Calculated properties

[RPBE//rev-vdW-DF2] SiH3CH3 adsorbed on Si-terminated CoSi2(111) precovered with 0.7 iPr-dad per nm², 1.49 nm² cell, iPr-dad: 1,4-diisopropyl-1,4-diazabutadiene (remark: the same calculation in rev-vdW-DF2 missed its lab check on clean surfaces): Ead (negative = bound) = 0.16 eV
[r²SCAN+rVV10//rev-vdW-DF2] SiH3N(CH3)2 adsorbed on Si-terminated IrSi(011) (axes b < a < c) precovered with 2.5 CH2CHCH2 per nm², 1.57 nm² surface supercell (remark: the same calculation in rev-vdW-DF2 missed its lab check on clean surfaces; the layer rearranges into a higher form than its reference, and a lower one may exist; it may split as it lands): Ead (negative = bound) = -0.53 eV
[r²SCAN+rVV10//rev-vdW-DF2] Si2H6 adsorbed on the (111) surface of Ir precovered with 2.5 Me-amd per nm², 1.61 nm² cell, Me-amd: N,N'-dimethylacetamidinate (remark: the same calculation in rev-vdW-DF2 missed its lab check on clean surfaces; it may split as it lands): Ead (negative = bound) = -0.48 eV
[RPBE-D3//r²SCAN+rVV10] H2O2 adsorbed on amorphous HfO2 (F: 6.7 nm⁻²), molecular adsorption, coverage 0.84 nm⁻² (remark: not checked against measurements; one small patch, and a learned potential made the glass; the surface is metastable, as it has a lower form; a bond of the surface opens): energy of adsorption, negative when adsorption is favorable = -0.87 eV
[HSE06-D3//r²SCAN+rVV10] O2 adsorbed on α-cristobalite SiO2(101) with 4.9 NH2 per nm², coverage 0.61 per nm², intact (remark: not checked against measurements; the surface is metastable, as it has a lower form): energy of adsorption, negative when adsorption is favorable = -0.12 eV
[r²SCAN+rVV10] pyridine adsorbed on hydroxylated α-Al2O3(0001), with 5.1 terminal OH and 5.1 bridging OH per nm², molecular adsorption, coverage 0.73 nm⁻² (remark: not checked against measurements; a bond of the surface opens): energy of adsorption, negative when adsorption is favorable = -1.43 eV
[rev-vdW-DF2] H2 adsorbed on Rh(111) already carrying 11.9 F adatoms per square nanometre, 1.01 nm² surface supercell (remark: this method missed its lab check on clean surfaces): Ead (negative = bound) = -0.32 eV
[rev-vdW-DF2] CH3CH(CH3)CH3 adsorbed on Al-terminated γ-TiAl(110) precovered with 4.4 Al(CH3) per nm², 1.37 nm² surface supercell (remark: this method missed its lab check on clean surfaces): Ead (negative = bound) = -0.33 eV, change in E_ads with respect to the pristine surface (positive = less strongly bound) = -0.01 eV
[optB88-vdW//rev-vdW-DF2] PH3 adsorbate on the Al/Ru-terminated RuAl(110) facet (remark: the same calculation in rev-vdW-DF2 missed its lab check; some starts fell apart, so it may be short-lived): Ead (negative = bound) = -1.68 eV
[rev-vdW-DF2//r²SCAN+rVV10] aniline adsorbed on fluorinated MgO(111), with 13.1 bridging F per nm², molecular adsorption, coverage 1.09 nm⁻² (remark: not checked against measurements): energy of adsorption, negative when adsorption is favorable = -0.40 eV
[rev-vdW-DF2//r²SCAN+rVV10] SiH3(NiPr2) on a Ge(100)-(2×1) slab whose dimers each hold one OH and one H, with all OH on the same side of the row, molecular adsorption, coverage 0.78 nm⁻² (remark: not checked against measurements; at best metastable, as a reacted form is lower in r2SCAN+rVV10): energy of adsorption, negative when adsorption is favorable = -0.69 eV
[optB88-vdW//rev-vdW-DF2] TiBr4 on CH3CH(CH2)CH3-covered, Al-terminated Al3Ti(110) (CH3CH(CH2)CH3 coverage 3.6 nm⁻²), 1.4 nm² surface supercell (remark: the same calculation in rev-vdW-DF2 missed its lab check on clean surfaces; the program warned about an electronic state; an adsorbed state may be short-lived): Ead (negative = bound) = -0.91 eV
[RPBE//rev-vdW-DF2] atomic I adsorbed on Al-terminated Al3Ta(110) precovered with 8.6 C per nm², 1.4 nm² cell (remark: the same calculation in rev-vdW-DF2 missed its lab check on clean surfaces; the surface itself rearranges; the layer rearranges into a lower form than its reference; the layer has a lower arrangement that the search missed; may include a further rebuilding of the surface): Ead (negative = bound) = -3.28 eV
[HSE06-D3//r²SCAN+rVV10] CoCp(CO)2 adsorbed on bare hexagonal La2O3(0001), molecular adsorption, coverage 0.83 nm⁻² (remark: not checked against measurements): energy of adsorption, negative when adsorption is favorable = -1.36 eV
[r²SCAN+rVV10] nitrogen atom bound to the bare copper(110) surface, surface coverage 0.93 /nm² (remark: this method missed its lab check): energy of adsorption, negative when adsorption is favorable = -4.07 eV, adsorption energy relative to ½ N2 = 0.72 eV
[RPBE//rev-vdW-DF2] Mo(PF3)6 adsorbed on Mo(110) precovered with 3.4 I per nm², 1.75 nm² cell (remark: the same calculation in rev-vdW-DF2 missed its lab check on clean surfaces; a ligand is bound by another atom than usual): Ead (negative = bound) = 0.72 eV